crystal & space group & system & theory & remark & result \\
\hline
ferroelectric orthorhombic hafnium oxide & - & Mg substituting for Hf next to an O-site vacancy (Mg_Hf–V_O), net charge +1, electron spin 1/2, host O site with 3 bonds to Hf averaging 2.10 Å, symmetry close to C1 & PBEsol on HSE06 geometries & this charge is never the stable one; the electron may be partly the host's own & total net spin on hafnium atoms -0.03 electrons; total net spin on magnesium atoms 0.00 electrons; total net spin on oxygen atoms 1.03 electrons \\
monoclinic zirconia & P21/c & Hf substituting for Zr next to Mg substituting for Zr (Hf_Zr–Mg_Zr), -1 charge state, S = 1/2, symmetry close to C1 & DD-PBE0 on HSE06 geometries & this charge is never the stable one & total net spin on hafnium atoms -0.01 electrons; total net spin on magnesium atoms 0.00 electrons; total net spin on oxygen atoms 1.03 electrons; total net spin on zirconium atoms -0.02 electrons \\
ordered Hf0.5Zr0.5O2 & Pc & La substituting for Zr next to N substituting for O (La_Zr–N_O), ferroelectric orthorhombic phase with alternating (001) planes of Hf and Zr, q = +1, S = 1/2, at the O site neighboring 2 Hf and 2 Zr at 2.19 Å on average, near-C1 symmetry & r²SCAN on HSE06 geometries & - & total net spin on hafnium atoms 0.00 electrons; total net spin on lanthanum atoms 0.00 electrons; total net spin on nitrogen atoms 0.65 electrons; total net spin on oxygen atoms 0.35 electrons; total net spin on zirconium atoms 0.00 electrons \\